DFT results

gas-phase reaction Al(CH3CH(CH2)CH3)Br2 → AlBr2 + CH3CH(CH2)CH3 | CCSD(T)//PBE0-D3(BJ) (remark: not checked against measurements) | enthalpy change for the reaction at 298 K: 329.8 kJ/mol
gas-phase reaction Co(EtCp)2 → Co + [CH3][CH2][C]1[CH][CH][CH]([CH]2[CH][CH][CH][C]2[CH2][CH3])[CH]1 | rev-vdW-DF2//PBE0-D3(BJ) (remark: not checked against measurements; a ground state's spin is unsure) | enthalpy change for the reaction at 298 K: 502.7 kJ/mol
gas-phase oxidative addition of SiH₂Cl₂ to Co(CH₂CHCH₂)(CO)₂ to form Co(CH₂CHCH₂)(SiH₂Cl)Cl(CO)₂ | PBE0-D3(BJ)//ωB97X-D3(BJ) (remark: the same calculation in ωB97M-V missed its lab check on transition metals' reaction enthalpies; a species has a lower, rearranged form) | molar reaction enthalpy ΔrH at T = 298 K: 17.4 kJ/mol
gas-phase ligand exchange MoH2Cp2 + SiH3N(CH3)2 → MoH(N(CH3)2)Cp2 + SiH4 | ωB97M-V//ωB97X-D3(BJ) (remark: not checked against measurements) | molar reaction enthalpy ΔrH at T = 298 K: 88.6 kJ/mol | reaction Gibbs free energy (T = 100 °C, p = 1 bar): 100.6 kJ/mol | reaction Gibbs free energy (T = 200 °C, p = 1 bar): 103.9 kJ/mol | reaction Gibbs free energy (T = 300 °C, p = 1 bar): 107.2 kJ/mol | reaction Gibbs free energy (T = 400 °C, p = 1 bar): 110.4 kJ/mol